Calculated properties

BaMg2PtAu (space group I4mm), neutral Pt-on-Au antisite, 25-atom cell by LDA → density of states within about 0.4 eV of the Fermi level 0.397 states/eV per atom
Ti3CS (space group Cmcm) by r²SCAN → density of states within about 0.4 eV of the Fermi level 0.439 states/eV per atom
Al3Ag4 (space group No. 107) by HSEsol → density of states within about 0.4 eV of the Fermi level 0.280 states/eV per atom
AuSn3Nb8C4 (space group No. 44) by GGA-PBEsol → density of states within about 0.4 eV of the Fermi level 0.499 states/eV per atom, highest zone-centre vibration of the computed cell 657.2 cm⁻¹
Fe2YGeP (space group No. 107), Ge_P^0, supercell size: 25 atoms by LAK (remark: doubtful: the average over energy may be far from the value at the Fermi level itself, and can even change the other way) → density of states within about 0.4 eV of the Fermi level 0.646 states/eV per atom
Fe4Co7Pt3 (space group P4mm), Mo substituting for Fe (site 3 of 4), 25% Mo by GGA-PBEsol → density of states within about 0.4 eV of the Fermi level 0.995 states/eV per atom, spin polarisation near the Fermi level -39.38 %, net spin moment of the cell 20.04 μB, largest spin moment on one atom 2.704 μB
InCu (space group No. 12) by SCAN+rVV10 → density of states within about 0.4 eV of the Fermi level 0.226 states/eV per atom
Ti3SiGe2 (space group No. 194), V_Ti^0 (next to 6 Ge), supercell size: 36 atoms by GGA-PBEsol → density of states within about 0.4 eV of the Fermi level 0.482 states/eV per atom